DFT results

Q: What does CCSD(T)//ωB97X-D3(BJ) give for the gas-phase ion-pair formation e⁻ + GeMeF2 → GeMeF⁺ + F⁻ + e⁻ (remark: not checked against measurements)?
A: The thermodynamic threshold energy at 0 K is 9.63 eV.

Task: estimate the PBE0-D3(BJ)//ωB97X-D3(BJ) result for the gas-phase dissociative electron attachment e⁻ + AlHPh → AlPh + H⁻ (remark: not checked against measurements).
Answer: thermodynamic threshold energy at 0 K 1.42 eV